First-principles data

With r2SCAN+U, we obtain for cubic HfV2O7 (100) [Pa-3, No. 205] (on: anion) an E_ads(H) on an anion of -0.35 eV.

With r2SCAN, we obtain for Zr4NbHgCdTlB8 [P3m1, No. 156] a volume per atom of 13.3 Å³ per atom.

Calculations on Zn3W3O8 [R-3m, No. 166] with HSE06 yield a calculated bandgap of 2.01 eV.

Calculations on α-NaVO3 [C2/c, No. 15] with r2SCAN+U yield a shear elastic modulus of 20.5 GPa and a Young modulus of 51.9 GPa.

Calculations on Y2NiCu3 [P21/m, No. 11] with PBEsol yield a crystal density of 7.03 g/cm^3, a decomposition energy ΔEd (compound minus competing phases) of 12 meV atom⁻¹ and a N(EF) of 0.66 per eV per atom.

With r2SCAN, we obtain for KYHf2Te2O12 [P-3] a net magnetic moment μ of 0.00 Bohr magnetons per atom.

With PBEsol, we obtain for YNi2Cu3 [Imm2, No. 44] a compression modulus of 145 GPa.

Calculations on LiBi3O5 [I23, No. 197] with PBEsol yield a volume per atom of 14.7 Å³ per atom.

Calculations on Pd7Bi8 (10-10) [P-3m1, No. 164] with r2SCAN+rVV10 yield a workfunction of 4.32 eV.

With r2SCAN, we obtain for the (311) surface of Mn2Pd6B [Fm-3m] a γ_surf of 1.75 J/m2.

Calculations on Ba2CaCu2Si2 [R-3m, No. 166] with r2SCAN+rVV10 yield a volume per atom of 27.9 Å³ per atom.

Calculations on TiVGe [I4/mmm, No. 139] with r2SCAN yield a shear elastic modulus of 69 GPa and a Young modulus of 179 GPa.

With r2SCAN, we obtain for Cr3Si-type Nb3Pt (310) a γ_surf of 2.63 J/m2.

Calculations on Zr2N2S [P63/mmc] with HSE06 yield a net magnetic moment μ of 0.00 Bohr magnetons per atom.

With r2SCAN, we obtain for LiAu14Zn10In3 [P1, No. 1] a compression modulus of 113 GPa.

With r2SCAN, we obtain for ordered Mg0.5Cd0.5Te (112) [P-4m2, No. 115] (remark: on (112), next to Cd, Mg and Te) a r²SCAN co-adsorption energy of adjacent H2 fragments of 1.00 eV.

Calculations on Tm2Fe2Br [P63/mmc, No. 194] (face: (0 0 1)) with a learned potential, on slabs that it relaxed and DFT didn't yield a ⟨γ⟩_Wulff (MLIP-relaxed slabs, not DFT-relaxed) of 0.88 J/m2, a relative area of the predominant {hkl} family on the equilibrium crystal shape (ECS), from MLIP-optimized slabs without DFT reoptimization of 54 %, a flatness of the Wulff polyhedron based on surface slabs relaxed only with a machine-learned force field of 2.63, an equilibrium crystal shape (ECS) elongation from MLFF-relaxed slabs without DFT relaxation of 1, an ECS sphericity from MLFF-relaxed slabs without DFT relaxation of 0.80 and a {001} contribution to the surface area of the equilibrium crystal shape (ECS), from slabs optimized with an ML potential rather than DFT of 54 %.

Calculations on YCrO3 [Pnma, No. 62] with r2SCAN+U yield a shear elastic modulus of 106 GPa and a Young modulus of 272 GPa.

With r2SCAN+U, we obtain for Mn5O8 [C2/m, No. 12] a formation energy from the elements of -1.98 eV per atom.

With r2SCAN, we obtain for ordered Hf0.75Zr0.25Ni [Pmm2, No. 25] a compression modulus of 158 GPa.

Calculations on La5Ir2O12 [C2/m, No. 12] with HSE06 yield a calculated bandgap of 0.80 eV.

Calculations on MoB2O6 (010) [Pmn21, No. 31] with r2SCAN+U yield a γ_surf of 0.30 J/m2.

Calculations on BaYGaTaN3 (010) [Cmcm, No. 63] with BEEF-vdW, on RPBE's structures yield a H adsorption energy (BEEF-vdW) of 0.44 eV, an O adsorption energy (BEEF-vdW) of 0.87 eV and a difference in adsorption energies ΔE_ads(H) − ΔE_ads(O) at the BEEF-vdW level of -0.43 eV.

Calculations on CsTa3WSi8N16 [P-6m2, No. 187] with r2SCAN yield a net magnetic moment μ of 0.00 Bohr magnetons per atom.

With r2SCAN+rVV10, we obtain for B1 CsF an energy separation to the next conduction band at the CBM of 2.41 eV, a smallest separation ΔE_min to the next band for near-edge hole states of 0.03 eV, a smallest principal effective mass of holes of 1.94 m_e, a mh* along the heaviest direction of 1.94 m_e, an energy separation between the VBM and the opposite-spin valence band edge of 0.00 eV and a vertical energy spacing from the valence band edge to the next band below of 0.21 eV.

Calculations on Sr2CaAs4 [Fdd2, No. 43] with r2SCAN+rVV10 yield a volume per atom of 27.1 Å³ per atom.

Calculations on La11LuRu36Si23C [Amm2] with r2SCAN yield a net magnetic moment μ of 0.00 Bohr magnetons per atom.

With r2SCAN, we obtain for monoclinic double perovskite La2MgHfO6 a crystal density of 7.28 g/cm^3, a decomposition energy ΔEd (compound minus competing phases) of -3 meV atom⁻¹ and a cohesive energy per atom of 6.93 eV per atom.

With r2SCAN+rVV10, we obtain for ordered Hg0.5Cd0.25Zn0.25S [I-42m, No. 121] a formation energy from the elements of -0.54 eV per atom.

With r2SCAN+U+rVV10, we obtain for Ni2(Se2O7)(SeO4) [Amm2, No. 38] a calculated lowest direct bandgap of 3.30 eV and a calculated Eg^SOC of 3.06 eV.

Calculations on MgSc2Se4 [P6122, No. 178] with r2SCAN yield a formation energy from the elements of -1.77 eV per atom.

Calculations on K3BiTe3 [P213, No. 198] with r2SCAN+rVV10 yield a compression modulus of 13 GPa.